First-principles data

Calculations on a (01-15) slab of trigonal RbLa2H2S2 (space group #164) with r²SCAN yield a WF of 2.38 eV. With GGA-PBE, we obtain for a (0001) slab of trigonal CsLi3Pt6 (space group #162) a WF of 1.34 eV. In experiments on Ta2O5 (phase not stated), the electronic permittivity is 4.84 (refractive index squared). With r²SCAN, we obtain for B-Ta2O5 an ε_elec from r2SCAN of 5.14. With GGA-PBE, we obtain for the (100) surface of LiBaCoGe (space group P21/m) (no spin) a γ_surf of 0.40 J/m^2. Calculations on niobium-doped WS2 with a dopant concentration of 10^20.6 cm⁻³, grown at 900 °C and anion share 0.8 with our DFT code (r2SCAN) yield a log₁₀(p/cm⁻³) of 20.60, an acceptor energy level of 0.110 eV and a supersaturation of the dopant of -0.100 eV. With learned potential, on a structure that it relaxed and DFT didn't, we obtain for a (20-21) slab of hexagonal Rh6PbGe4 (space group #187) an E_ads(N) (MLIP relaxation and energy) of -0.23 eV, an E_ads(O) (MLIP relaxation and energy) of 0.50 eV and a MLIP adsorption energy difference (N minus O) at MLIP-optimized geometries of -0.72 eV. Calculations on orthorhombic BaSr2Pt3 (space group #63) with r2SCAN+rVV10 yield a density of 9.23 g/cc, an energy above the lowest-energy combination of other phases of 36 meV per atom, a cohesive energy of 4.89 eV per atom and a density of states at the Fermi level of 0.12 per eV per atom. With r2SCAN+rVV10, we obtain for a (0 0 1) slab of tetragonal NbMo4B2As (space group #140) a γ_surf of 2.42 J/m^2. With r2SCAN+rVV10, we obtain for CsPaO3 (space group Pm-3m) an atomic volume of 17.2 A^3/atom. With VASP (PBEsol with hybrid band edges), we obtain for sodium-doped SnSe with a dopant concentration of 10^18.92 cm⁻³, grown at 350 °C and anion share 1 a log₁₀(p/cm⁻³) of 18.93, a log₁₀ of the concentration of compensating charges in cm⁻³ of 12.53, a solid solubility as log10(atoms/cm³) of 19.62 and a supersaturation of the dopant of -0.184 eV. With GGA-PBE, we obtain for tetragonal Y2Cu5As5 (space group #139) a net magnetization of 0.00 Bohr magnetons per atom. Calculations on 4H-SiC co-doped with Sc (10^19.5 cm⁻³) and Sn (10^19.5 cm⁻³) and grown at 2175 °C with an anion share of 1 with VASP (PBEsol) yield a log₁₀(p/cm⁻³) of 17.66, an acceptor energy level of 0.286 eV, a solid solubility as log10(atoms/cm³) of 12.95 and a supersaturation of the dopant of 1.13 eV. With our DFT code (PBEsol), we obtain for Ru: the Ru(0001) surface with 1 O, 2 Ru and 1 H added, structure 508aac an E − E_start of -0.61 eV. With r²SCAN, we obtain for AgHg (space group Pmma) a density of 13.07 g/cc, an energy above the lowest-energy combination of other phases of 50 meV per atom, a cohesive energy of 1.61 eV per atom and a density of states at the Fermi level of 0.31 per eV per atom. Calculations on the (101) surface of BaNiAs (space group Cmce) (no spin) with r²SCAN yield a γ_surf of 0.80 J/m^2. Calculations on a layer of AlInAs2 on +0.25%-strained GaInAs2, starting with the cation plane with HSE06 with PBE spin-orbit shift and PBE potential alignment (remark: positive if it keeps its carrier in the second material) yield a valence band offset of 0.231 eV and a ΔEc of 0.579 eV. Calculations on a (1 1 2) slab of tetragonal Ca4LaO5 (space group #87) with r²SCAN yield a γ_surf of 0.74 J/m^2. With VASP (PBEsol with hybrid band edges), we obtain for WSe2, doped with 10^20.4 cm⁻³ Nb, grown at 1000 °C with anion share 0.85 a log₁₀(p/cm⁻³) of 20.40, a solid solubility as log10(atoms/cm³) of 20.62 and a supersaturation of the dopant of -0.126 eV. Calculations on Ca in AlN with VASP (HSE06 on PBE+U geometries) yield an Et − Ev of 1.243 eV, an Eb (hole capture) of 0.254 eV and a peak temperature in deep level transient spectroscopy of 605 K. Calculations on a (0001) slab of hexagonal CsPt2Pb (space group #194) with r2SCAN+rVV10 yield a WF of 1.64 eV. In the lab, BiF3 (cubic, Fm-3m) shows a density of 8.3 g/cm³ (298 K). In the lab, BiF3 (phase not stated) shows a cohesive energy of 3.47 eV per atom (heats of formation). With r²SCAN, we obtain for β-BiF3 a density of 7.94 g/cc, an energy above the lowest-energy combination of other phases of -314 meV per atom and a cohesive energy of 3.84 eV per atom. Calculations on germanium grown at 900 °C under a hydrogen partial pressure of 10^−6 bar with gallium and tin concentrations of 10^19.92 and 10^20 cm⁻³ respectively with our DFT code (r2SCAN) (remark: in holes, at the solubility limit) yield a doping limit in cm⁻³ (log10) of 20.94. With HSE06, with the vacuum from r2SCAN+rVV10, we obtain for a (0 0 1) slab of triclinic LiIn(IO3)4 (space group #2) an ionisation energy (IE) of the most stable crystal face calculated with HSE06 of 7.73 eV and an electron affinity χ calculated with HSE06 of 2.93 eV. With our DFT code (PBEsol), we obtain for MoS2: monolayer MoS2 with 3 H added and 1 S removed, structure 1e426b an E − E_start of -1.46 eV.